Calculated properties

AlN (P63mc), Ti on Al's site at the perfect basal screw dislocation, Burgers vector 1/3⟨11-20⟩, line along ⟨11-20⟩, core structure: shuffle set, in the middle of a six-membered ring, one defect per 12.4 Å of line by HSE06 on r2SCAN geometries (remark: not checked against measurements) -> thermodynamically stable defect charge state at the core, midgap Fermi level 1 e, lowest-formation-energy charge state in the bulk crystal, E<sub>F</sub> at midgap 1 e, charge transition level ε(+1/0) at the dislocation core, relative to the bulk VBM 2.89 eV, charge transition level ε(0/-1) at the dislocation core, relative to the bulk VBM 4.37 eV, charge transition level ε(+1/0) in the bulk, relative to the VBM 3.55 eV, charge transition level ε(0/-1) in the bulk, relative to the VBM 4.93 eV
(V_N + H) complex near the h-BN/monolayer-MoS<sub>2</sub> interface, 1.8 Å into the h-BN from interface 1 by HSE06+D3(BJ) (remark: one site in one model; its depth differs with its charge) -> net spin polarization N↑ − N↓ in charge state +1 1 Bohr magnetons, nearest-neighbour distance of the H atom (H–B), q = +1 1.224 Å, Q(H) from IAO analysis, charge state +1 0.03 e, maximum Hirshfeld spin moment on a single atom (B), charge state +1 0.27 Bohr magnetons
V_O with added S near the a-Al<sub>2</sub>O<sub>3</sub>/a-InGaZnO<sub>4</sub> interface, 0.7 Å into the amorphous InGaZnO4 from interface 2 by HISS (remark: one site in one model; the glass itself may hold the carrier; the passivant doesn't stay bonded at the defect; includes a wider rearrangement of the stack; an unsure charge correction; its depth differs with its charge; the same calculation in HSE06 missed its lab check) -> ε(+6/0) − E<sub>VBM</sub>, a-InGaZnO<sub>4</sub> 2.89 eV
amorphous In-Ga-O with In:Ga = 1:2, Ga atom (bonded to 4 O; to 5 O without the defect; 2.52 Å from the defect) at interstitial H (charge -1; as a hydroxyl; nearest metals Ga at 2.5 Å, Ga at 2.5 Å, Ga at 2.5 Å, Ga at 2.6 Å and In at 2.8 Å) by HSE06 on r2SCAN geometries (remark: such values missed their lab check; a learned potential made the glass; metals trap two of the electrons, and in HSE06 such forms are almost never as stable as charge +1; includes a lasting rearrangement of the glass) -> ⁷¹Ga quadrupolar coupling constant C_Q -15.7 MHz
clean m-HfO<sub>2</sub>(-111), one impact of a neutral 25 eV N atom, incident along the normal, on a line that passes 0.80 Å from O 1.2 Å below the top and 1.59 Å from Hf 1.2 Å below the top, slab at 0 K, depths below the host's highest atom, negative above it by r2SCAN molecular dynamics (remark: one trajectory, not a mean) -> depth z of the projectile 18.6 fs into the simulation 0.66 Å, depth z of the projectile 23.1 fs into the simulation 1.16 Å, depth z of the projectile 64.1 fs into the simulation 2.05 Å, depth z of the projectile 130.4 fs into the simulation -0.17 Å, depth z of the projectile 230.6 fs into the simulation -0.53 Å, depth z of the projectile 373.3 fs into the simulation 0.01 Å
an O vacancy near the interface of amorphous ZrO2 on amorphous Al2O3, 3.2 Å into the amorphous ZrO2 from interface 1, at a site bonded to 3 Zr, Fermi level at the VBM of amorphous ZrO2, against O2 molecules by HSE06 hybrid DFT (remark: one site in one model; not checked against measurements) -> formation energy (q = +1) 1.37 eV, formation energy (q = 0) 5.72 eV
ZrO2 (P42/nmc), Fe on Zr's site by HSE06 hybrid DFT (remark: this charge state isn't settled) -> minimum Fe–O interatomic distance in charge state -2 2.08 Å, Fe displacement from the ideal lattice site, charge state -2 0.02 Å, minimum Fe–O interatomic distance in charge state -4 2.03 Å, Fe displacement from the ideal lattice site, charge state -4 0.16 Å
Fe substituting for Mo next to O substituting for S in free-standing single-layer 2H-MoS<sub>2</sub> by dielectric-dependent range-separated hybrid r2SCAN (remark: a charge is only barely stable; such values missed their lab check) -> double acceptor level (-/2-) above E<sub>v</sub> 2.71 eV, double acceptor level (-/2-) below E<sub>c</sub> 0.04 eV, Fermi-level position of the -1/-2 charge-state transition, with the vacuum level as zero -3.95 eV